First-principles data

Q: What does r2SCAN give for Zn in an interstitial position (Zn(i)) in silicon carbodiimide nitride (Si2CN4) (space group Aea2) (remark: this charge state isn't settled)?
A: The QTAIM charge of the Zn atom with the defect in the -1 charge state is 0.82 e, the QTAIM charge of the Zn atom with the defect in the -2 charge state is 0.87 e and the QTAIM charge of the Zn atom with the defect in the -3 charge state is 0.86 e.

Q: What does rev-vdW-DF2 give for c-CCCHCHCHCH/Mo(110) (remark: this method missed its lab check)?
A: The formation energy ΔE_f with respect to gaseous CH4 and H2 is 5.04 eV.

Task: estimate the PBE0-D3(BJ)//ωB97X-D3(BJ) result for the metathesis reaction NbF5 + BCl3 → NbClF4 + BCl2F in the gas phase (remark: not checked against measurements).
Answer: heat of reaction ΔH at 298 K -31.5 kJ mol⁻¹

Q: What does PBEsol give for perovskite SrTiO3 with 4 Ba for Sr in 8 formula units (one quasi-random cell, (001) film clamped to the lattice of SrMoO3, space group Cc, pseudocubic axes a ≤ b) (remark: not checked against measurements; for one orientation of the dopants; omits the quantum motion that keeps real SrTiO3 non-polar; includes local shifts around the defects)?
A: The average polar shift of Ti in the a direction is 0.088 Å, the b component of the average Ti polar displacement is 0.088 Å and the mean polar off-centring of titanium along the c axis is 0.054 Å.

Q: What does optB88-vdW//rev-vdW-DF2 give for the decomposition of surface-bound CH2CH to surface-bound C2H2 and hydrogen adatom on Ir(111) (remark: not checked against measurements)?
A: The reaction energy with each species adsorbed separately is -0.29 eV.

Q: What does r2SCAN+rVV10 give for the reaction Zn* + 2 F* + 2 C2H6(g) → Zn vacancy + Zn(C2H5)2(g) + 2 HF(g) at a top Zn atom (originally bonded to 4 F and 1 O) on fluorinated wurtzite ZnO(10-10), with 11.9 F per nm² (1.34 nm² cell) (remark: this method missed its lab check on which materials etch; the surface is metastable, as it has a lower form)?
A: The overall ΔE per removed atom is 4.79 eV.

Task: estimate the transition-state theory on r2SCAN+rVV10 result for tetrakis(dimethylamido)hafnium adsorbed on a full inhibitor layer of butyl(dimethylamino)dimethylsilane (bound by SiMe2(nBu)(NMe2) + H* → SiC6H15* + C2H7N; 2.1 per nm²), less one molecule per cell, on a-SiO2 (4.1 OH/nm²) (1.45 nm² slab cell, gas phase at 10 Pa) (remark: not checked against measurements; one patch of a glass that a learned potential made; the slab has a lower form; with estimated vibrations).
Answer: log10(equilibrium coverage) of the molecularly adsorbed species at 250 °C, as a fraction of sites and with reactions neglected -5.3

Q: What does r2SCAN+rVV10 give for the reaction N-H* + SiH3(nBu) → N-SiH2(nBu)* + H2 (SiH3(nBu) = butylsilane) on amorphous Si3N4 with 4.3 NH2 and 4.3 NH per nm² (1.16 nm² cell) (remark: one patch of a glass that a learned potential made; the slab has a lower form)?
A: The Bader partial charge on the reacting N atom in the transition-state structure is -1.80 e and the Bader partial charge on the reacting Si atom in the transition-state structure is 2.88 e.

Task: estimate the HSE06 on r2SCAN+rVV10 geometries result for an unsupported (110) nanosheet comprising 6 cationic layers of t-HfO2 (P42/nmc) (reference cell for hkl: 3.6 × 3.6 × 5.2 Å, adsorbate loading per face: 1 H2O per 26 Å²) (remark: not checked against measurements; it may have no barrier to the lower form; the bare film was held to its symmetry; sensitive to the arrangement of H; only metastable).
Answer: change in ionization potential relative to the bare film (from the bulk VBM, averaged over both surfaces) -0.99 eV

Q: What does B2GP-PLYP-D3(BJ)//ωB97X-D3(BJ) give for e + SbHF → F + SbH+ + 2e (dissociative ionization, gas phase) (remark: not checked against measurements)?
A: The 0 K thermochemical threshold energy is 12.76 eV.

Q: What does HSE06 give for the Σ83 (119)[1-10] symmetric tilt grain boundary in diamond-cubic C (remark: not checked against measurements; a lower structure may exist)?
A: The grain-boundary energy, γ_GB is 3.505 J m⁻².

Q: What does r2SCAN + T-matrix and Boltzmann transport give for H in an interstitial position (H(i)) in ZB indium arsenide (+1 charge state, 1 × 10²⁰ defects per cm³, excluding phonon scattering by free carriers) (remark: this method missed its lab check on dopants that give free carriers; the defect's scattering is probably a little low; the host's gap nearly or wholly closes in this functional; rough, as an atom is too loosely held to be harmonic)?
A: The lattice thermal conductivity κ_L at room temperature for a boundary mean free path of 20 nm is 2.70 W m-1 K-1, the lattice thermal conductivity κ_L at room temperature for a boundary mean free path of 100 nm is 5.03 W m-1 K-1 and the lattice thermal conductivity κ_L at room temperature for a boundary mean free path of 1000 nm is 8.35 W m-1 K-1.

Task: estimate the PBEsol ΔSCF on HSE06 geometries result for a Hf atom (bonded to 7 O at 2.04 to 2.36 Å; 0.7 Å into the amorphous HfO2 from the interface) in a stack of amorphous HfO2 on amorphous In2O3 (remark: atoms' shifts narrowly missed their lab check; one small model of the interface; the frozen core made Hf's shifts 21% too large in test molecules).
Answer: ΔBE(Hf 4f) vs. the amorphous HfO2 interior mean 0.05 eV, Hf 4f binding energy shift without final-state screening, measured from the average line inside the amorphous HfO2 0.13 eV and Hf 4f final-state shift vs. the mean BE inside the a-HfO2 layer -0.08 eV

Q: What does transition-state theory on PBE0-D3(BJ) give for the gas-phase reaction SiMe3(OEt) → SiHMe3 + MeCHO (remark: not checked against measurements)?
A: The log10 of the first-order rate coefficient at the high-pressure limit, in s⁻¹, at 200 °C is -19.0, the log10 of the first-order rate coefficient at the high-pressure limit, in s⁻¹, at 300 °C is -13.4 and the log10 of the first-order rate coefficient at the high-pressure limit, in s⁻¹, at 400 °C is -9.4.

Task: estimate the transition-state theory on r2SCAN-D4//PBE0-D3(BJ) result for the gas-phase reaction Zr(MeCp)2Me(OMe) + NH3 → Zr(MeCp)2(NH2)(OMe) + CH4 (remark: not checked against measurements; the barrier from the reactants' complex may be much higher).
Answer: log10 of the pseudo-first-order rate coefficient (s⁻¹) at 200 °C under 100 Pa of the co-reactant -6.8, log10 of the pseudo-first-order rate coefficient (s⁻¹) at 300 °C under 100 Pa of the co-reactant -5.2 and log10 of the pseudo-first-order rate coefficient (s⁻¹) at 400 °C under 100 Pa of the co-reactant -4.1

Q: What does PBEsol give for rhodium (Rh) (space group Fm-3m) (uniaxial tension along [100] superimposed on a constant hydrostatic pressure of 8 GPa, other stress components relaxed, stress and strain relative to the hydrostatic state)?
A: The Cauchy stress at 1% tensile strain is 3.73 GPa, the Cauchy stress at 2.5% tensile strain is 9.16 GPa, the Cauchy stress at 5% tensile strain is 17.6 GPa, the Cauchy stress at 7.5% tensile strain is 25.0 GPa and the Cauchy stress at 10% tensile strain is 31.0 GPa.